DFT results

Formula & Space group & experiment & Method & Remark & Result \\
\hline
trigonal KYPdCl₆ & P312, No. 149 & - & r2SCAN+rVV10 & - & minimum palladium–chlorine bond distance d_min 2.53 Å; minimum yttrium–chlorine bond distance d_min 2.64 Å; minimum potassium–chlorine bond distance d_min 3.07 Å \\
tetragonal Mn₂Pd₉Te & P4/mmm, No. 123 & - & r²SCAN & - & density of states at the Fermi level 0.74 per eV per atom \\
monoclinic BaRhPdBi₂ & P2₁/m, No. 11 & - & r2SCAN+rVV10 & - & reflectance dip wavelength 430 nm; dip reflectance 30 % \\
V2Ni9Rh & P4/mmm & - & r²SCAN & - & atomic volume 11.1 Å³ per atom \\
tetragonal NdNi₂Bi₂ & P4/nmm, No. 129 & - & r²SCAN & - & spectral reflectance R(λ) at 450 nm 42 %; spectral reflectance R(λ) at 550 nm 52 %; spectral reflectance R(λ) at 633 nm 54 %; spectral reflectance R(λ) at 650 nm 55 % \\
orthorhombic La₆Zn₂Ga & Fmmm, No. 69 & - & r²SCAN & - & bulk elastic modulus 37 GPa \\
hexagonal Ta₄SnC₂P & P6̄m2, No. 187 & - & r²SCAN & - & bulk elastic modulus 212 GPa \\
monoclinic Nb₄Pd₃Se₁₂ & C2/m, No. 12 & - & r2SCAN+rVV10 & - & palladium 4d density of states at the Fermi energy per eV per palladium atom 0.34; niobium 4d density of states at the Fermi energy per eV per niobium atom 0.51; selenium 4p density of states at the Fermi energy per eV per selenium atom 0.24 \\
orthorhombic SrV₁₀O₁₅ & Cmce, No. 64 & - & r2SCAN+U & - & V 3d orbital occupancy per atom 3.2; VBM-referenced center of mass of the occupied V 3d partial DOS -2.52 eV; O 2p orbital occupancy per atom 5.1; VBM-referenced center of mass of the occupied O 2p partial DOS -4.96 eV \\
CdRhF6 & R-3 & - & r²SCAN & - & average spin moment ms per Rh site including the moments it induces 1 Bohr magnetons \\
hexagonal Tb₃CuGeSe₇ & P6₃, No. 173 & density 6.985 g/cm³ (hexagonal, calculated from X-ray cell) & r²SCAN & 4f levels left out & E above hull 0.0 meV atom⁻¹; calculated density 6.87 g/cc \\
tetragonal VAgSb & P4/nmm, No. 129 & - & r²SCAN & With all its spins parallel, the crystal lies 62 meV per spin above this order in r2SCAN, which is far less than in the model. So its spins don't follow the model, and none of these values can be relied on & average spin moment ms per V site including the moments it induces 1.55 Bohr magnetons \\